Computed values

[HSE06 on r²SCAN geometries] low-density a-InGaZnO4 (ρ = 5.24 g/cm³), Zn atom (bonded to 4 O; 3.89 Å from the defect) at an O vacancy holding one H (charge -1; as H on metal; the missing O was bonded to 1 Ga and 2 Zn; nearest metals Zn at 1.6 Å, Ga at 1.7 Å, Zn at 2.1 Å, Zn at 2.8 Å and Zn at 3.7 Å) (remark: such values missed their lab check; a learned potential made the glass; it may ionize in a larger cell; metals trap two of the electrons, and in HSE06 such forms are almost never as stable as charge +1; the sign means little, as η is near 1): ⁶⁷Zn NQCC (C_Q) = 12.2 MHz
[r2SCAN] amorphous In-Ga-Zn oxide (In:Ga:Zn = 2:1:2), Zn atom (bonded to 4 O; 3.98 Å from the defect) at an O vacancy holding one H (charge +1; as H on metal; the missing O was bonded to 1 In, 1 Ga and 2 Zn; nearest metals Zn at 2.0 Å, Zn at 2.0 Å, Ga at 2.2 Å, In at 2.9 Å and Zn at 3.1 Å) (remark: such values missed their lab check; a learned potential made the glass; includes a lasting rearrangement of the glass): ⁶⁷Zn NQCC (C_Q) = -16.5 MHz, asymmetry parameter of the nuclear quadrupole interaction = 0.22
[LAK on r²SCAN geometries] amorphous oxide with a metal composition of In:Ga:Zn = 1:1:2, Zn atom (bonded to 3 O; 3.37 Å from the defect) at an O vacancy holding one H (charge +1; as H on metal; the missing O was bonded to 2 Ga and 1 Zn; nearest metals Ga at 1.7 Å, Ga at 1.9 Å, Zn at 2.0 Å, In at 3.2 Å and Zn at 3.4 Å) (remark: such values missed their lab check; a learned potential made the glass; the sign means little, as η is near 1): ⁶⁷Zn NQCC (C_Q) = 48.5 MHz
[r2SCAN] amorphous oxide with a metal composition of In:Ga:Zn = 5:1:6, Zn atom (bonded to 4 O; 3.14 Å from the defect) at an O vacancy holding two H (charge 0; as two H on metals; the missing O was bonded to 1 In, 1 Ga and 1 Zn; nearest metals Zn at 1.9 Å, Ga at 1.9 Å, In at 2.3 Å, Zn at 3.4 Å and Zn at 3.5 Å) (remark: such values missed their lab check; a learned potential made the glass): ⁶⁷Zn NQCC (C_Q) = -17.2 MHz, asymmetry parameter of the nuclear quadrupole interaction = 0.71
[HSE06 on r²SCAN geometries] amorphous oxide with a metal composition of In:Ga:Zn = 4:1:1, Zn atom (bonded to 5 O; to 4 O without the defect; 2.82 Å from the defect) at interstitial H (charge +1; as a hydroxyl; nearest metals Zn at 2.2 Å, Zn at 2.3 Å, In at 2.7 Å, In at 2.7 Å and In at 2.8 Å) (remark: such values missed their lab check; a learned potential made the glass; includes a lasting rearrangement of the glass): ⁶⁷Zn NQCC (C_Q) = 15.4 MHz
[HSE06 on r²SCAN geometries] amorphous In-Zn oxide (In:Zn = 1:1), Zn atom (bonded to 4 O; 3.53 Å from the defect) at an O vacancy holding two H (charge +2; as one H on metal and a hydroxyl; the missing O was bonded to 2 In and 1 Zn; nearest metals Zn at 1.9 Å, In at 2.0 Å, In at 2.3 Å, In at 3.2 Å and In at 3.4 Å) (remark: such values missed their lab check; a learned potential made the glass): ⁶⁷Zn NQCC (C_Q) = -31.8 MHz
[r2SCAN] a-In-Zn-O (cation ratio In:Zn = 1:5), Zn atom (bonded to 4 O; 2.54 Å from the defect) at an O vacancy (charge +2; the missing O was bonded to 2 In and 2 Zn; nearest metals In at 1.8 Å, Zn at 2.2 Å, Zn at 2.5 Å, In at 2.9 Å and Zn at 3.2 Å) (remark: such values missed their lab check; a learned potential made the glass): ⁶⁷Zn NQCC (C_Q) = 28.2 MHz, asymmetry parameter of the nuclear quadrupole interaction = 0.13